Computed values

- CaAlGaPo4 [I222, no. 23]: DFT-PBEsol minimum optical phonon frequency ω_min at the Γ point (imaginary modes negative) 32.49 cm⁻¹